Within PBEsol, YbPd2Pt (P4/mmm, #123) is found to have a DOS within ~0.2 eV of EF of 0.953 states/eV per atom, a Fermi velocity averaged over the Fermi surface of 3.448 10⁵ m/s, a VRH shear modulus G of 60.07 GPa, a Young's modulus (Voigt–Reuss–Hill average) of 159.4 GPa, an elastic stiffness constant C11 of 206.4 GPa and an elastic stiffness constant C12 of 121.3 GPa.
W2VSe4Te2 (P3m1) was studied in vdW-DF-C09, where its DOS within ~0.2 eV of EF equals 0.229 states/eV per atom, its spin polarisation near the Fermi level equals -13.95 % and its maximum local spin moment equals 0.837 Bohr magnetons.
Within r2SCAN, Sc4FeIr (P4/mmm, #123) is found to have a DOS within ~0.2 eV of EF of 0.559 states/eV per atom.
Within HSE06, CaLiSb2 (I4/mmm, #139) (in the CaMgSb2 lattice) is found to have a DOS within ~0.2 eV of EF of 0.458 states/eV per atom.
MgPd3Cu2 (P-3m1) was studied in LDA, where its DOS within ~0.2 eV of EF equals 0.211 states/eV per atom.
Within r2SCAN, SbAl4PAs4 (Imm2, #44) (P = 8 GPa) is found to have a DOS within ~0.2 eV of EF of 0.283 states/eV per atom.
Within rev-vdW-DF2, Sc2GeCl2 (R-3m, #166) is found to have a DOS within ~0.2 eV of EF of 0.254 states/eV per atom.
Within r²SCAN+SOC, MgZnLa2Sn2 (Immm, #71) is found to have a DOS within ~0.2 eV of EF of 0.459 states/eV per atom.
Within PBEsol, W3Pd2 (I4/mmm, #139) (+3% biaxial (110) strain at constant perpendicular cell length) is found to have a DOS within ~0.2 eV of EF of 0.785 states/eV per atom, an elastic strain energy of 45.51 meV atom⁻¹ and an average in-plane normal stress (+ tensile, − compressive) of 14.96 GPa.
Within r2SCAN, VCrPt6 (P-6m2) (remark: doubtful: two programs disagree under PBEsol) is found to have a DOS within ~0.2 eV of EF of 1.157 states/eV per atom, a spin polarisation near the Fermi level of 50.16 % and a maximum local spin moment of 3.222 Bohr magnetons.
Li3CoC4 (Immm, #71) was studied in optB86b-vdW, where its DOS within ~0.2 eV of EF equals 0.226 states/eV per atom, its spin polarisation near the Fermi level equals -39.91 % and its maximum local spin moment equals 0.244 Bohr magnetons.
Within LDA, Ti2VSi3 (Amm2, #38) ((010) plane strained biaxially by +0.5%) is found to have a DOS within ~0.2 eV of EF of 0.632 states/eV per atom, an elastic strain energy of 0.416 meV atom⁻¹ and an average in-plane normal stress (+ tensile, − compressive) of 1.098 GPa.
Within LDA, Ti2Cr (I4/mmm) (-1.5% biaxial strain in the (001) plane) is found to have a DOS within ~0.2 eV of EF of 1.710 states/eV per atom, a Fermi velocity averaged over the Fermi surface of 2.528 10⁵ m/s, an elastic strain energy of 6.092 meV atom⁻¹ and an average in-plane normal stress (+ tensile, − compressive) of -3.931 GPa.
Within r2SCAN, NpPSe (P4/nmm, #129) is found to have a DOS within ~0.2 eV of EF of 0.630 states/eV per atom, a spin polarisation near the Fermi level of 80.57 % and a maximum local spin moment of 3.488 Bohr magnetons.
ZrIn6 (Fm-3m, #225) was studied in WC, where its DOS within ~0.2 eV of EF equals 0.524 states/eV per atom.
V2ZrS4Te2 (P-3m1) was studied in r²SCAN+rVV10, where its DOS within ~0.2 eV of EF equals 0.564 states/eV per atom, its spin polarisation near the Fermi level equals 75.06 % and its maximum local spin moment equals 1.486 Bohr magnetons.
BaAuSn3 (I4mm, #107) ((001) plane strained biaxially by -2%) was studied in revTPSS, where its DOS within ~0.2 eV of EF equals 0.244 states/eV per atom.
WMoRuCo3 (R3m) was studied in PBEsol, where its DOS within ~0.2 eV of EF equals 1.528 states/eV per atom, its spin polarisation near the Fermi level equals -14.76 % and its maximum local spin moment equals 0.632 Bohr magnetons.
Within r2SCAN, Co6N (P-31m, #162) (antiferromagnetic order between adjacent (0001) planes) is found to have a DOS within ~0.2 eV of EF of 0.870 states/eV per atom and a maximum local spin moment of 1.553 Bohr magnetons.
Within LDA, Nb2Ru (I4/mcm) is found to have a DOS within ~0.2 eV of EF of 1.073 states/eV per atom.
WSn2Se6 (P-6m2, #187) (in the WMo2Se6 lattice) was studied in LDA, where its DOS within ~0.2 eV of EF equals 0.247 states/eV per atom.
La2Rh4FeBi3 (P-4m2, #115) was studied in N12 (remark: not the ground state), where its DOS within ~0.2 eV of EF equals 0.725 states/eV per atom, its spin polarisation near the Fermi level equals -10.15 % and its maximum local spin moment equals 2.709 Bohr magnetons.
Within rev-vdW-DF2, Hf2MoS6 (R-3, #148) (P = 2 GPa) (remark: doubtful) is found to have a DOS within ~0.2 eV of EF of 0.528 states/eV per atom.
Hf3AuN (Pm-3m, #221) was studied in HSE06, where its DOS within ~0.2 eV of EF equals 0.353 states/eV per atom.